We ran PBEsol on r²SCAN geometries on the single Shockley fault with Zhdanov notation (4,2) on (0001) in SiC (silicon carbide) in No. 186 (6H stacking, Zhdanov indices ordered towards the Si face, biaxial ε∥ = −2%, negative for compression) and found that its fault-induced potential step ΔV (electron potential energy), crossing towards the cation face is 0.000 eV. We ran LDA on r²SCAN geometries on the ISF lying in the (111) plane of InP (indium(III) phosphide) in No. 216 (2% biaxial compressive strain in the plane) and found that its fault-induced potential step ΔV (electron potential energy), crossing towards the cation face is 0.003 eV.